compound	space group	system	functional	remark	result
Ir2Co3(001) slab	Immm	film thickness 12.9 Å	BLYP	-	magnetization M 1.1 Bohr magnetons per atom
MnPt2Ni9	P2/m	neutral Pt vacancy, 24-atom cell	r²SCAN	-	electronic DOS in a window of about ±0.4 eV centered on the Fermi energy 0.932 states/eV per atom; spin polarisation near the Fermi level -62.56 %; net spin magnetisation per cell 21.78 Bohr magnetons; max. atomic spin moment m_s 3.564 Bohr magnetons
CdZn5Se3Te3	P3m1	Bi_Se (site 1 of 3), 1 of 9 replaced	GGA-PBEsol	-	lattice constant a 4.174 Å; c-axis length 20.95 Å; average distance from the impurity site to the 4 nearest atoms 2.639 Å; volume change per atom 1.263 %
CoAg2Cu(010) slab	C2/m	film thickness 8.0 Å	SevenNet-0 (machine-learned potential)	-	surface energy per unit area 1.0 J m-2
In3AlN4(11-20) slab	P3m1	film thickness 8.6 Å	GGA-PBE	doubtful: it includes the strain energy of another functional's geometry	surface energy per unit area 1.2 J m-2
In2AlSb3	I-4m2	-	AM05	-	calculated maximum gap around the Fermi energy 0.239 eV; calculated E_LUMO − E_HOMO 0.239 eV
Pb2SSe(11-20) slab	R-3m	film thickness 6.5 Å	GGA-PBE	-	surface energy per unit area 0.5 J m-2
NbWS2Se2	P-6m2	Te_Se, 1 of 8 replaced	GFN1-xTB (tight binding)	-	electronic DOS in a window of about ±0.4 eV centered on the Fermi energy 0.565 states/eV per atom